Simulation summary

r2SCAN+SOC predicts that neutral antisite Pd on the Au sublattice (Pd_Au) in AuLa5Pd2 (space group #140) (32-atom cell, from the pure elements) (remark: doubtful: it includes the strain energy of another functional's geometry) has a formation energy E_f of 0.33 eV.
r2SCAN predicts that the (100) surface of alpha-cristobalite GeO2 (space group P41212) (7.5 Å film) has an E_surf of 0.51 J/m^2.
HSE06 predicts that substitutional Cl on the O site (Cl_O) (site 3 of 3) in BaI2O6 (space group #15) (1 in 24) has an a of 12.79 Å, a b-axis length of 8.172 Å, a lattice parameter c of 9.089 Å, a mean separation between the doped site and its nearest neighbour (NN) of 2.758 Å and a change in average atomic volume of 5.261 %.
PBEsol+DMFT predicts that the (010) surface of KRuPb2O6 (space group P21/c) (6.3 Å film) has a maximum PM-phase persistent d-shell moment of 0.478 Bohr magnetons, a largest instantaneous d-electron local moment of 1.697 Bohr magnetons and a quasiparticle mass enhancement of 1.537.
TM predicts that the (11-20) surface of TaCrB4 (space group P6/mmm) (9.2 Å film) has a DOS near E_F (about ±0.2 eV) of 0.455 states/eV per atom, a DOS spin polarization near E_F of 23.03 % and a highest spin moment of any atom of 1.409 Bohr magnetons.
MACE-MPA-0 (machine-learned potential) gives substitutional Te on the Se site (Te_Se) in AgGa2LiSe4 (space group #82) (1 in 20) a substitution energy E_sub of 0.54 eV.
r2SCAN gives substitutional Bi on the As site (Bi_As) in AsHf2Ni9 (space group #123) (1 in 4) a DOS near E_F (about ±0.4 eV) of 0.427 states/eV per atom.
r2SCAN predicts that the (1 0 0) surface plane of Ru5Ta2V (space group #55) (5.3 Å film) has an electron work function of 4.21 eV.
PBEsol gives the (11-20) surface of HfTi2C2 (space group R-3m) (6.3 Å film) an E_surf of 3.05 J/m^2.
r2SCAN predicts that substitutional In on the Cu site (In_Cu) in CuPt7 (space group #225) (1 in 4) (remark: doubtful) has a substitution energy E_sub of -1.24 eV.
LDA predicts that substitutional B on the Si site (B_Si) (site 1 of 2) in C8MoSi7 (space group #119) (1 in 14) has a DOS near E_F (about ±0.4 eV) of 0.214 states/eV per atom, a DOS spin polarization near E_F of 2.50 %, a M_tot per cell of 1.471 Bohr magnetons and a highest spin moment of any atom of 0.628 Bohr magnetons.
r2SCAN+SOC gives the (100) surface of LaPdAgSn2 (space group P4/nmm) (9.1 Å film) a DOS near E_F (about ±0.2 eV) of 0.639 states/eV per atom.
HSE06 gives a neutral O vacancy (V_O) (next to 2 Ta) in 1:2 ordered perovskite Ba3CoO9Ta2 (30-atom cell) a DOS near E_F (about ±0.4 eV) of 0.087 states/eV per atom, a DOS spin polarization near E_F of -15.94 %, a M_tot per cell of 5.576 Bohr magnetons and a highest spin moment of any atom of 2.674 Bohr magnetons.
rMS-RPBEl predicts that Re substituting for Cu in LaCuO3 (space group R-3c) (1 in 8) has a DOS near E_F (about ±0.4 eV) of 0.200 states/eV per atom.
MS-PBEl gives FePt6 (space group #71) (remark: doubtful: it includes the strain energy of another functional's geometry) a formation energy from the elements of -0.13 eV atom⁻¹.
rVV10 predicts that a sheet of Sb2S3 (space group P-1) (2 layers) has an ionisation energy of 5.54 eV.
LDA predicts that Si substituting for Ge in Ti3Ir2Ge3 (space group P-62m) (1 in 9) has a DOS near E_F (about ±0.4 eV) of 0.614 states/eV per atom.
PBEsol predicts that a thin film exposing the (001) face of Ag3Au4La2 (about 7 Å thick (on the ordered crystal's own axes), with Zn for the outermost Au) has a DOS near E_F (about ±0.2 eV) of 0.845 states/eV per atom.
r2SCAN+D3(BJ) predicts that a 2D sheet of SSb4SeTe4 (space group #8) (1 layer) (remark: doubtful) has an EA of 4.05 eV.
HSE06 gives the (110) surface of Sc2Hf2N3 (space group C2/m) (9.1 Å film) a DOS near E_F (about ±0.2 eV) of 0.427 states/eV per atom.
rVV10 gives substitutional Sb on the Se site (Sb_Se) (site 2 of 4) in MoSe8Ta2W (space group #187) (1 in 32) a substitution energy E_sub of 1.97 eV.
PBEsol+U predicts that the (11-20) surface plane of BaMnP2S8 (space group #147) (8.7 Å film) (remark: doubtful: it includes the strain energy of another functional's geometry) has an E_surf of 0.42 J/m^2.
r2SCAN gives NiAs-type SV an a of 3.176 Å, a lattice parameter c of 6.067 Å, a crystal density of 5.202 g/cm^3, a mean NN distance of 2.380 Å and a mean separation ⟨d⟩ between vanadium and its 6 closest neighbors of 2.380 Å. In the lab, it shows a = 3.34, c = 5.79 Å (hexagonal) and a density of 4.89 g/cm³ (hexagonal, theoretical density).
MACE-MPA-0 (machine-learned potential) gives Ni2P2Sr (space group #139) a formation energy from the elements of -0.79 eV atom⁻¹.